Calculated properties

| Compound | Space group | Case | Theory | Result |
|---|---|---|---|---|
| SrO3 | Aea2 | under 5 GPa | r²SCAN | volume 13.3 Å³ per atom |
| Mn2N | P6_3/mmc | +3.6% equibiaxial strain in (0001) | HSE12s | theoretical band gap 0.00 eV |
| MgZnInSn | P3m1 | - | PET-MAD-S 1.6 (machine-learned potential) | shear modulus (Hill average) 12.27 GPa; Young's modulus (Hill average) 33.64 GPa; elastic constant C11 69.15 GPa; elastic constant C12 36.85 GPa; elastic constant C13 27.39 GPa; elastic constant C33 67.82 GPa |
| 2H-InCuO2 | P6_3/mmc | - | PET-MAD-S 1.6 (machine-learned potential) | mean lattice thermal conductivity at 300 K 18.90 W/(m K); lattice thermal conductivity across the c axis at 300 K 16.90 W/(m K); lattice thermal conductivity along the c axis at 300 K 22.89 W/(m K); mean lattice thermal conductivity at 300 K with a single isotope of each element 19.32 W/(m K) |